{"formula": "In0.0625Al0.875Ga0.0625P–GaAs0.4375P0.5625 heterointerface, coherently strained to (001)-oriented GaP", "xc": "HSE06 + SOC", "electron barrier from the first layer into the second [eV]": 0.532, "hole barrier from the first layer into the second [eV]": -0.827, "calculated first layer's gap [eV]": 2.15, "calculated second layer's gap [eV]": 1.85}
{"formula": "InP–Hg0.5Zn0.5Se heterointerface, coherently strained to (110)-oriented InP", "xc": "HSE06 + SOC", "remark": "this method failed a lab check: barrier for electrons", "electron barrier from the first layer into the second [eV]": -0.574}
{"formula": "In0.0625Al0.125Ga0.8125As0.875Sb0.125–GaAs heterointerface, coherently strained to (001)-oriented GaAs", "xc": "HSE06 + SOC", "electron barrier from the first layer into the second [eV]": -0.0126, "hole barrier from the first layer into the second [eV]": 0.176, "calculated first layer's gap [eV]": 1.14, "calculated second layer's gap [eV]": 1.30}
{"formula": "In0.25Al0.75P–GaAs0.625Sb0.375 heterointerface, coherently strained to (001)-oriented GaAs", "xc": "HSE06 + SOC", "electron barrier from the first layer into the second [eV]": 0.196, "hole barrier from the first layer into the second [eV]": -1.39, "calculated first layer's gap [eV]": 2.05, "calculated second layer's gap [eV]": 0.859}
{"formula": "In0.6875Ga0.3125Sb–In0.75Al0.25Sb heterointerface, coherently strained to (001)-oriented InSb", "xc": "HSE06 + SOC", "remark": "a layer has next to no gap", "electron barrier from the first layer into the second [eV]": 0.370, "hole barrier from the first layer into the second [eV]": 0.145, "calculated first layer's gap [eV]": -0.128, "calculated second layer's gap [eV]": 0.387}
{"formula": "BiScO3/K0.5Ag0.5TaO3 on K0.5Ag0.5TaO3(001)", "xc": "a dielectric-dependent hybrid + SOC", "remark": "this method failed a lab check: barrier for electrons", "electron barrier from the first layer into the second [eV]": -0.695}
{"formula": "Ge–In0.625Al0.375P heterointerface, coherently strained to (110)-oriented GaAs", "xc": "HSE06 + SOC", "remark": "this method failed a lab check: barrier for electrons", "electron barrier from the first layer into the second [eV]": 0.206}
{"formula": "In0.1875Al0.125Ga0.6875As0.375P0.625–In0.0625Al0.0625Ga0.875As0.8125P0.1875 heterointerface, coherently strained to (001)-oriented GaAs", "xc": "HSE06 + SOC", "electron barrier from the first layer into the second [eV]": -0.178, "hole barrier from the first layer into the second [eV]": -0.181, "calculated first layer's gap [eV]": 1.82, "calculated second layer's gap [eV]": 1.46}
{"formula": "MgSe/CdSe on MgSe(001)", "xc": "HSE06 + SOC", "electron barrier from the first layer into the second [eV]": -1.30, "hole barrier from the first layer into the second [eV]": -0.901, "calculated first layer's gap [eV]": 3.52, "calculated second layer's gap [eV]": 1.33}
{"formula": "In0.6875Ga0.3125As/In0.9375Al0.0625As0.25P0.75 on In0.5Al0.5As(001)", "xc": "HSE06 + SOC", "electron barrier from the first layer into the second [eV]": 0.373, "hole barrier from the first layer into the second [eV]": 0.375, "calculated first layer's gap [eV]": 0.479, "calculated second layer's gap [eV]": 1.23}
{"formula": "In0.5Ga0.5P–In0.1875Al0.75Ga0.0625P heterointerface, coherently strained to (001)-oriented GaAs", "xc": "HSE06 + SOC", "electron barrier from the first layer into the second [eV]": -0.273, "hole barrier from the first layer into the second [eV]": 0.332, "calculated first layer's gap [eV]": 1.94, "calculated second layer's gap [eV]": 2.00}
{"formula": "In0.5Al0.5As0.8125P0.1875–InP heterointerface, coherently strained to (001)-oriented InP", "xc": "HSE06 + SOC", "electron barrier from the first layer into the second [eV]": -0.293, "hole barrier from the first layer into the second [eV]": 0.136, "calculated first layer's gap [eV]": 1.54, "calculated second layer's gap [eV]": 1.38}